Crystal & Symmetry & System & Theory & Remark & Surface energy per unit area [J/m2] \\
\hline
RuB & P63/mmc & (10-10) surface, 12.3 Å film & r²SCAN+SOC & doubtful: it includes the strain energy of another functional's geometry & 2.20 \\
RuIrNi2Al4 & R-3m & (11-20) surface, 6.2 Å film & r2SCAN & - & 1.87 \\